Calculated properties

According to ωB97M-V/SMD//B3LYP-D4 with no outer waters, the aqueous species La(C3H2O4)(H2O)8⁺ (capped square antiprismatic, singlet, ligand bound by 1 carboxyl O; ligand, in any protonation state: malonate) has a WBI(La–O_carboxyl) of 0.31, a lowest La–OH2 Wiberg bond index of 0.22 and a max Wiberg BO for La–aqua bonds of 0.26.